Calculated properties

Compound & Symmetry & Method & Reflectance (450 nm) [%] & Reflectance (550 nm) [%] & Reflectance (633 nm) [%] & Reflectance (650 nm) [%] \\
\hline
Cu2InF8 & I422, no. 97 & r2SCAN meta-GGA & 8 & 8 & 8 & 7 \\
V2WMo3 & Cmmm, no. 65 & r2SCAN meta-GGA & 57 & 58 & 59 & 60 \\
Ba3Sr3Au4 & Amm2, no. 38 & r2SCAN meta-GGA & 59 & 66 & 63 & 64 \\
silver indium diselenide & R-3m, no. 166 & r2SCAN meta-GGA & 46 & 36 & 34 & 33 \\
La6FeSn2 & Fm-3m & r2SCAN meta-GGA & 53 & 51 & 48 & 49 \\
Y8AuSe4S3 & R-3m, no. 166 & r2SCAN meta-GGA & 32 & 42 & 48 & 49 \\
Lu5Sn3 & P63/mcm, no. 193 & r2SCAN meta-GGA & 51 & 54 & 53 & 52 \\
PbSnSe2 & P4/mmm, no. 123 & r2SCAN+rVV10 & 63 & 58 & 53 & 52 \\
Zr2PI2 & P-3m1, no. 164 & r2SCAN+rVV10 & 32 & 21 & 27 & 29 \\
EuFe4P12 & Im-3, no. 204 & r2SCAN meta-GGA & 47 & 44 & 42 & 42 \\
ScZr2Al2 & P4/mbm, no. 127 & r2SCAN meta-GGA & 39 & 42 & 46 & 47 \\
Ca8N & Fm-3m, no. 225 & r2SCAN meta-GGA & 41 & 59 & 67 & 67 \\